Calculated properties

At the rev-vdW-DF2 level, ZrCl4 on clean β-Mo2N(001) (coverage 0.69 per nm², intact) (remark: the surface is metastable, as it has a lower form) shows a shortest bond from adsorbate Zr to surface Mo of 2.96 Å.